First-principles data

* α-alumina, Zn$_{Al}$-H$_{i}$, charge +1, spin 1/2, about C1 symmetry, nucleus: O with 4 Al at 1.88 to 2.04 Å, 2.45 Å from the atom with the most spin: r²SCAN on HSE06 geometries (remark: in a test radical the isotropic part was over 25% off the all-electron value) isotropic ¹⁷O hyperfine coupling a -28.8 MHz, axial ¹⁷O hyperfine coupling b (A∥ = a + 2b) -30.2 MHz
* polar orthorhombic hafnium oxide [Pca2$_1$], W$_{Hf}$, charge 0, spin 1, about C1 symmetry, nucleus: O with 1 W at 2.04 Å and 2 Hf at 2.13 to 2.14 Å, 2.04 Å from the atom with the most spin: HSE06 hybrid DFT (remark: the electron may be partly the host's own) isotropic ¹⁷O hyperfine coupling a 1.95 MHz, axial ¹⁷O hyperfine coupling b (A∥ = a + 2b) 2.47 MHz, quadrupole coupling eQVzz/h of ¹⁷O 2.97 MHz, field-gradient asymmetry η 0.80, net spin on the atom (in its Voronoi cell) 0.077 electrons, net p spin on the atom (in its PAW sphere) 0.020 electrons